Computed values

Calculations on the N-N pair (Nᵢ–Nᵢ) in gallium nitride (ground-state structure at each charge state q) with DFT (r2SCAN) (remark: not checked against measurements) yield a relaxation volume (charge 0) of 19.5 Å³, a slope of the formation energy with tensile biaxial strain in the (001) plane (charge 0) of -327 meV/%, a slope of the formation energy with tensile strain under uniaxial stress along [100] (charge 0, minimum over orientations) of -174 meV/% and a slope of the formation energy with tensile strain under uniaxial stress along [100] (charge 0, maximum over orientations) of -16 meV/%.

With DFT (r2SCAN), we obtain for a Pt interstitial defect (Ptᵢ) in alpha-alumina (R-3c, no. 167) (ground-state structure at each charge state q) (remark: the supercell may bias an open shell's anisotropy; not checked against measurements) a lowest principal value of the elastic dipole (positive if it expands the crystal) (charge +1, Fermi level at the valence band top) of 24.8 eV, a middle principal value of the elastic dipole (positive if it expands the crystal) (charge +1, Fermi level at the valence band top) of 32.0 eV and a highest principal value of the elastic dipole (positive if it expands the crystal) (charge +1, Fermi level at the valence band top) of 47.0 eV.

With HSE06-D3//r²SCAN+rVV10, we obtain for adsorbed InCl₃ on TMS-capped α-cristobalite SiO₂(101), 2.4 O-TMS/nm² and 2.4 OH/nm² (undissociated, 0.61 molecules/nm²) (remark: not checked against measurements; distant slab atoms move, so it may depend on the cell's size; one of several forms of this termination; counts from the monomer, though the vapour can be largely dimers) an adsorption energy (negative if bound) of -1.24 eV.

Calculations on an O atom (neighbours Ga at 1.82 Å (which has 4 O), In at 2.13 Å (3 O), In at 2.20 Å (6 O); 2.95 Å from the defect) at an O vacancy holding one H (charge -1; as H on metal; the missing O was bonded to 2 In and 1 Zn; nearest metals Zn at 1.7 Å, In at 1.7 Å, In at 2.3 Å, Zn at 3.2 Å and In at 3.3 Å) in InGaZnO₄ in a low-density amorphous state at 5.53 g/cm³ with LAK ΔSCF on r²SCAN geometries (remark: not checked against measurements; a learned potential made the glass; metals trap two of the electrons, and in HSE06 such forms are almost never as stable as charge +1; without the cell's charged background, about 0.2 eV higher per unit of positive charge) yield a core-level O 1s binding-energy shift (relative to its element's mean in the defect-free film) of -0.32 eV.

Calculations on Co(CO)₃(NO)/Si(100)-(2×1)-Cl (one Cl bonded to each dimer atom) (undissociated, 0.85 molecules/nm²) with ωB97M-V//r²SCAN+rVV10 (remark: not checked against measurements) yield an adsorption energy (negative if bound) of -0.33 eV.

Calculations on the reaction [C2F3O2]* + Ru(tmm)(CO)3 → [C2F3O2]Ru(tmm)(CO)2* + CO (Ru(tmm)(CO)3 = tricarbonyl(trimethylenemethane)ruthenium) at a full inhibitor layer of CF3COOH (bound by CF3COOH → C2O2F3* + ½ H2; 6.3 per nm²), less one molecule per cell, on bare Ru(0001) (1.57 nm² cell, gas at 10 Pa) with transition-state theory on r²SCAN+rVV10 (remark: not checked against measurements; a higher saddle may lie on the way; an unconfirmed saddle; with estimated vibrations) yield a log10 of the prefactor of the reaction from the adsorbed state in s⁻¹ (250 °C) of 12.5 and a log10 of the rate constant of the reaction from the adsorbed state in s⁻¹ (250 °C) of -13.0.

With DFT (r2SCAN), we obtain for an O atom (bonded to 4 In; 3.46 Å from the defect) at interstitial H (charge -1; as a hydroxyl; nearest metals Ga at 2.5 Å, Ga at 2.5 Å, In at 2.5 Å, In at 2.6 Å and In at 2.7 Å) in amorphous indium-gallium oxide (3:1 In:Ga) (remark: such values missed their lab check; a learned potential made the glass; metals trap two of the electrons, and in HSE06 such forms are almost never as stable as charge +1) a quadrupole coupling C_Q of ¹⁷O of 4.89 MHz and a field-gradient asymmetry η of 0.65.

With LAK on r²SCAN geometries, we obtain for an O atom (bonded to 2 In and 1 Zn; to 2 In and 2 Zn without the defect; 2.71 Å from the defect) at an O vacancy (charge 0; the missing O was bonded to 1 In and 3 Zn; nearest metals In at 1.5 Å, Zn at 1.5 Å, Zn at 2.4 Å, Zn at 2.9 Å and In at 3.5 Å) in amorphous phase of In-Ga-Zn-O with 5:1:6 cation stoichiometry (remark: such values missed their lab check; a learned potential made the glass; it may ionize in a larger cell) a quadrupole coupling C_Q of ¹⁷O of 5.41 MHz.

Calculations on a short-circuited W(110)/HfO₂(001)/W(110) capacitor with a polar Pca2_1 film (ferroelectric thickness 8 cation layers, mismatch strain applied to the bcc W metal, abrupt junctions, one domain, P referred to centrosymmetric cubic fluorite) with PBEsol with a finer k-mesh on r²SCAN+rVV10 geometries (remark: the same calculation in HSE06 missed its lab check) yield an electron barrier (interface that the polarization points away from) of 1.68 eV, an electron barrier (interface that the polarization points toward) of 1.94 eV, a hole barrier (interface that the polarization points away from) of 2.73 eV and a hole barrier (interface that the polarization points toward) of 2.47 eV.

With ωB97X-D3(BJ), we obtain for gaseous MoOS2⁻ (doublet, anion of: oxodisulfidomolybdenum) a Hirshfeld charge on the Mo atom of 0.46 e, a Hirshfeld charge on the O atom of -0.44 e, a Hirshfeld charge on each S atom of -0.51 e, a Hirshfeld spin population on the Mo atom of 1.04, a Hirshfeld spin population on the O atom of 0.00 and a Hirshfeld spin population on each S atom of -0.02.

With PBE0-D3(BJ), we obtain for gaseous MgCp2(AsH3) a dipole moment of 0.71 D, a HOMO energy of -6.43 eV, a calculated HOMO-LUMO gap of 6.07 eV, a zero-point energy of 499.6 kJ/mol, a standard entropy at 298 K of 527 J/(mol K) and a harmonic wavenumber of the strongest infrared band of 798 cm-1.

With ωB97X-D3(BJ), we obtain for gaseous NbO(NH2)2 (name: diamidooxoniobium) a Nb-O distance of 1.696 Å, a Nb-N distance (center to ligand) of 1.991 Å, a N-Nb-N angle of 128 degrees and a N-Nb-O angle of 116 degrees.

Calculations on the reaction Al(CH3CH(CH2)CH3)(acac)* → Al(CH3CH(CH2)CH3)* + acac* on Al-terminated θ-CuAl2(001) (acac: acetylacetonate) with rev-vdW-DF2 (remark: this method puts whole depositions too far uphill; the surface itself rearranges) yield a reaction energy (each species adsorbed separately) of 0.56 eV.

With r²SCAN+rVV10, we obtain for the reaction AlMe2(OiPr) → AlMe(OiPr)* + Me* (dissociative adsorption) on pristine Mo(110) surface (1.12 nm² slab cell) (remark: the saddle covers only a later part of the step) a Bader charge of the reacting Al atom at the transition state of 1.60 e and a Bader charge of the reacting C atom at the transition state of -0.49 e.

Calculations on the gas-phase dissociation In(C5Me5)Me⁻ (rearranged) → In(C5Me5)⁻ + CH3 with ωB97M-V//ωB97X-D3(BJ) (remark: not checked against measurements; a structure keeps a stray imaginary mode) yield a dissociation energy at 0 K of 2.27 eV.

With r²SCAN+rVV10, we obtain for dichlorobis(cyclopentadienyl)hafnium adsorbed on a full inhibitor layer of bis(dimethylamino)dimethylsilane (bound by SiMe2(NMe2)2 + H* → SiC4H12N* + C2H7N; 1.7 per nm²) on amorphous HfO₂ film surface with an areal OH density of 6.7/nm² (lateral cell area: 1.19 nm²) (remark: one patch of a glass that a learned potential made) a shortest distance from the molecule's Cl to an inhibitor's H of 2.82 Å, a height of the precursor's Hf above the undisturbed layer's top heavy atom of 1.2 Å and a net Bader charge of the adsorbed molecule of 0.00 e.